Task: estimate the r²SCAN+rVV10 result for Y5InSe4 (space group I4/m).
Answer: DOS at the Fermi level 0.32 per eV per atom